Mg4CsAs3 in No. 123 was studied in LDA, where its volume equals 25.5 Å³/atom. LaPdAs in I41md was studied in rev-vdW-DF2, where its volume equals 22.6 Å³/atom.